Computed values

1. Na₃HF₂ (space group C2/m), (001) facet, thickness t = 12.7 Å: HSE06@PBE ionization energy 5.46 eV
2. AlCl₃ (space group C2/m), freestanding sheet, thickness 1 layer: PBE0@PBE electron affinity 1.50 eV